amorphous Si–Y–Ta–O–N (18.6 at.% Si, 17 at.% Y, 3.1 at.% Ta, 42.9 at.% O and 18.4 at.% N) | DFT-HSE06 (remark: a learned potential made the glass) | calculated energy gap including band tails 4.212 eV
amorphous Ta2O5, arsenic-on-tantalum substitution (AsTa), mean over sites, Fermi level at the valence band's top, against black As and bcc Ta | DFT-r2SCAN (remark: the same calculation in HSE06 failed its lab check; a learned potential made the glass) | ΔEf (charge state +1) 6.28 eV | ΔEf (charge state 0) 6.57 eV | ΔEf (charge state -1) 9.41 eV | ΔEf (charge state -2) 10.84 eV
amorphous Hf46Ti30La24 oxide | r2SCAN with HSE06's shift (remark: a learned potential made the glass) | calculated E_Tauc 4.376 eV | RI at 633 nm 2.147
amorphous Al–Ti–O (28.1 at.% Al, 9.9 at.% Ti and 62 at.% O) | r2SCAN with HSE06's shift (remark: a learned potential made the glass) | calculated E_Tauc 4.291 eV | RI at 633 nm 1.884
amorphous Hf65Al35 oxide | DFT-r2SCAN (remark: a learned potential made the glass) | ε(0) 15.302
amorphous Al2HfO5, nickel-on-aluminum substitution (NiAl), site-to-site average | DFT-HSE06 (remark: this method missed its lab check; a learned potential made the glass; often inside a band) | vertical trap level above the valence band edge for q = -1 → -2 6.34 eV | vertical trap depth below the conduction band edge for q = -1 → -2 -0.61 eV
amorphous Ge50Si11Se39 | r2SCAN+rVV10 (remark: a learned potential made the glass; this method failed its lab check; its conductivities tend to be low) | κAF(300 K) 0.224 W m-1 K-1 | 300 K thermal diffusivity 0.151 mm²/s
amorphous C:H (81 at.% C and 19 at.% H, 2.298 g/cm3) | r2SCAN+rVV10 (remark: a learned potential made the glass) | phonon heat capacity Cv(500 K) in the harmonic approximation 1.40 kJ/(kg K) | phonon heat capacity Cv(600 K) in the harmonic approximation 1.60 kJ/(kg K)
amorphous Si94La6 oxynitride with 35% N | r2SCAN+rVV10 (remark: a learned potential made the glass; this method failed its lab check; its conductivities tend to be low) | vibrational thermal conductivity at 600 K in the Allen–Feldman model 1.21 W m-1 K-1
amorphous GeS (atomic ratio Ge:S = 42:58) | r2SCAN+rVV10 (remark: a learned potential made the glass; this method failed its lab check; its conductivities tend to be low) | vibrational thermal conductivity at 100 K in the Allen–Feldman model 0.189 W m-1 K-1 | vibrational thermal conductivity at 150 K in the Allen–Feldman model 0.214 W m-1 K-1 | vibrational thermal conductivity at 200 K in the Allen–Feldman model 0.226 W m-1 K-1 | vibrational thermal conductivity at 250 K in the Allen–Feldman model 0.234 W m-1 K-1 | vibrational thermal conductivity at 400 K in the Allen–Feldman model 0.243 W m-1 K-1 | vibrational thermal conductivity at 500 K in the Allen–Feldman model 0.245 W m-1 K-1
amorphous AsTeSe (atomic ratio As:Te:Se = 47:31:22) | r2SCAN with HSE06's shift (remark: a learned potential made the glass) | RI at 1550 nm 3.704
amorphous Nb–La–Si–O (22.4 at.% Nb, 6.1 at.% La, 2.1 at.% Si and 69.4 at.% O) | r2SCAN+rVV10 (remark: a learned potential made the glass; this method failed its lab check; its conductivities tend to be low) | vibrational thermal conductivity at 600 K in the Allen–Feldman model 0.856 W m-1 K-1
an amorphous solid of 22.0% Ga, 24.0% Sn, 54.0% Te by atoms | r2SCAN+rVV10 (remark: a learned potential made the glass) | phonon heat capacity Cv(100 K) in the harmonic approximation 0.180 kJ/(kg K) | phonon heat capacity Cv(150 K) in the harmonic approximation 0.200 kJ/(kg K) | phonon heat capacity Cv(200 K) in the harmonic approximation 0.209 kJ/(kg K) | phonon heat capacity Cv(250 K) in the harmonic approximation 0.213 kJ/(kg K) | phonon heat capacity Cv(300 K) in the harmonic approximation 0.215 kJ/(kg K) | phonon heat capacity Cv(400 K) in the harmonic approximation 0.218 kJ/(kg K)
amorphous B–Al–Si–Ca–O (20.2 at.% B, 8.3 at.% Al, 6.3 at.% Si, 4.8 at.% Ca and 60.3 at.% O) | r2SCAN+rVV10 (remark: a learned potential made the glass) | dens. 2.348 g/cm3 | Young's modulus 53.203 GPa | average cation coordination 3.841 | average bond length d_avg 1.713 Å | formation energy E_f -2.852 eV atom⁻¹
amorphous Al60La33Mg7 oxynitride with 21% N | r2SCAN+rVV10 (remark: a learned potential made the glass) | mass density ρm 4.48 g/cm3
amorphous Si57H26N17 at 2.455 g/cm³ | r2SCAN+rVV10 (remark: a learned potential made the glass) | Cahill-Pohl minimum thermal conductivity at room temperature 1.3 W m-1 K-1 | κ_min (Cahill-Pohl, high-T limit) 1.7 W m-1 K-1 | longitudinal sound velocity vl 7.87 km/s | shear wave velocity 4.35 km/s